First-principles data

r2SCAN+rVV10 gives Ge1 S7 V2 (space group P1) a theoretical band gap of 0.19 eV.

r2SCAN gives Cr1 Fe1 Zr1 (space group Cmcm) a theoretical band gap of 0.00 eV.